First-principles data

Within GGA-PBEsol, Hf3TaCu4 (P4/mmm) (remark: doubtful) is found to have a c of 12.53 Å.
Within r²SCAN, barium lithium orthosilicate (I-42m) ((100) biaxial strain, ε = -1%) is found to have a c of 6.958 Å, a crystal density of 4.144 g/cm3, a mean NN distance of 1.872 Å, a shortest Li nearest-neighbour distance of 2.069 Å, a distance from Li to its farthest first-shell neighbor of 2.118 Å and a lattice strain perpendicular to the (100) planes of 0.929 %.